Computed values

C4HN5 (space group P2_1/c) by r2SCAN+D4 (remark: without LO-TO splitting) => ω_max(Γ) 3421 cm⁻¹
Fe7Mn6 (space group C2/m) by r²SCAN => bulk modulus B 106 GPa
Au2SrSe2 (space group I4_1/amd) by r2SCAN+rVV10 => volume 26.1 Å³ per atom
CoTe2O5 (space group Pnma) by r2SCAN+U => maximum atomic magnetic moment μ_max 2.60 μ_B, saturation magnetisation μ_0M_s 0.00 T, energy advantage of parallel spin alignment over the best alternative arrangement -4 meV per magnetic atom